Ti2PbO6 (C2/m, No. 12)
functional: HSEsol
calculated minimum vertical gap between the valence and conduction bands: 2.73 eV
density: 6.32 g/cm3
signed distance to the hull of all other phases (positive above): 26 meV/atom

CsSbTeO6 (Imma, No. 74)
functional: HSE06 hybrid DFT
calculated minimum vertical gap between the valence and conduction bands: 3.00 eV

KVO2(SO4)·H2O (P21/c)
functional: HSE06 hybrid DFT
calculated minimum vertical gap between the valence and conduction bands: 4.85 eV
density: 2.70 g/cm3
signed distance to the hull of all other phases (positive above): 31 meV/atom

SnZnF4 (P-1, No. 2)
functional: HSE06 hybrid DFT
calculated minimum vertical gap between the valence and conduction bands: 4.47 eV
density: 5.02 g/cm3
signed distance to the hull of all other phases (positive above): 28 meV/atom